Simulation summary

| compound | space group | system | theory | remark | co-adsorption energy of neighbouring CH₄ fragments from a machine-learning interatomic potential at its own optimised geometries [eV] |
|---|---|---|---|---|---|
| MnFe₃Al₄ | I4/mmm, #139 | (110) surface | PET-MAD, on structures that it relaxed and DFT didn't | on the MnFeAl2 side of (110), C next to Al and Mn, H to Fe and Mn | -0.30 |